Simulation summary

| Compound | Space group | Case | Functional | Remark | ω_max(Γ) [cm-1] |
|---|---|---|---|---|---|
| rubidium copper gold iodide (Rb2CuAuI6) | I4/mmm | - | PET-OMAD-S (machine-learned potential) | without LO-TO splitting | 258 |
| Na2H2Te | C2/c | - | DFT-PBEsol | without LO-TO splitting | 3970 |
| calcium bismuth oxide (Ca5Bi2O2) | P4/mmm | - | SevenNet-0 (machine-learned potential) | without LO-TO splitting | 364 |
| lead magnesium mercury telluride (Pb3MgHg2Te6) | Cmmm | - | MACE-MPA-0 (machine-learned potential) | without LO-TO splitting | 199 |
| RhGeS | P21/c | - | PET-MAD-S 1.6 (machine-learned potential) | without LO-TO splitting | 364 |
| palladium silver antimonide (Pd5Ag2Sb) | I4/mmm | - | PET-OMat-S (machine-learned potential) | without LO-TO splitting | 192 |
| gallium bismuth sulfide (GaBiS4) | Cmmm | - | MACE-MPA-0 (machine-learned potential) | without LO-TO splitting | 315 |
| C3H20Cl2N2O5Pt | P-1 | at 2 GPa | r²SCAN+D3(BJ) | without LO-TO splitting | 3778 |
| SiHBr3 | P63 | pressure: 4 GPa | HSE06+D3 | without LO-TO splitting | 2373 |
| KFeO3 | R-3 | - | MACE-MPA-0+D3(BJ) (machine-learned potential) | without LO-TO splitting | 478 |
| kotulskite (PdTe) | P63/mmc | +1.5% shear strain between [1-100] and [0001] | DFT-PBEsol | without LO-TO splitting | 185 |
| Cd2Pb | Fm-3m | on the lattice of Mg2Pb | vdW-DF-cx | without LO-TO splitting | 107 |